Simulation summary

We ran HISS on interstitial O in amorphous InGaZnO4 (at a site where it rests at charge 0 as a peroxide ion, with O bonded to Zn at 1.94 Å, In at 2.19 Å, and O bonded to In at 2.16 Å, In at 2.20 Å, In at 2.30 Å) (remark: a learned potential made the glass; not checked against measurements, and a related check on crystals missed; one site in one model) and found that its E_CBM - E(0/2−) is 1.13 eV and its E(0/2−) - E_VBM is 2.37 eV.

We ran HSE06 (relaxed in HSE06) on substitutional F on the O site in amorphous In-Ga-O (In:Ga = 1:2) (O site, first coordination shell in the undefected structure: 3 Ga at 1.86, 1.87, 2.06 Å) (remark: a learned potential made the glass; not checked against measurements; one site in one model; includes a lasting rearrangement of the glass) and found that its E_CBM - E(+/−) is -0.93 eV.